DFT results

Q: What does DFT-HSE06 give for Cd₃S₆Te₂Zn₅ (P3m1, #156)?
A: The energy of formation is -0.77 eV/atom.

Q: What does r2SCAN+D3(BJ)-ATM give for Cu2AlGaO4 (R-3m)?
A: The lowest optical phonon at the zone centre (negative if imaginary) is 62.71 cm⁻¹, the mean electronic relative permittivity is 5.370, the long-wavelength refractive index (mean over directions) is 2.317 and the birefringence (extraordinary less ordinary index) is -0.337.

Q: What does WC give for Al₃CNP₂Si (Cm, #8) (remark: doubtful: it includes the strain energy of another functional's geometry)?
A: The energy of formation is -0.40 eV/atom.

Q: What does DFT-PBEsol give for KZnCoH6 (P312)?
A: The bulk modulus is 41 GPa.

Q: What does HSE03 give for the Y-Co-Ga compound Y₄Co₄Ga (C2/m, #12) (remark: doubtful: it relaxed to a cell whose proportions differ from the given one's by over 8%)?
A: The calculated band gap is 0.00 eV.

Q: What does DFT-r2SCAN give for Al₄CN₃Ti₈ (P-3m1, #164) (-2% uniaxial strain along [1-100])?
A: The lattice constant a is 2.957 Å, the lattice constant c is 27.41 Å, the density is 4.309 g/cm³, the mean distance to the nearest neighbour is 2.255 Å, the shortest distance from Al to its first shell of neighbours is 2.820 Å and the longest distance from Al to its first shell of neighbours is 3.009 Å.

Q: What does DFT-PBEsol give for Ba₃Al₂Se₆ (barium aluminum selenide) (I4/mmm, #139)?
A: The volume is 28.3 Å³/atom.

Task: estimate the DFT-r2SCAN result for Mn₂Se₄Si (I-42m, #121) (remark: doubtful: it relaxed to a cell whose proportions differ from the given one's by over 8%).
Answer: bulk modulus 34 GPa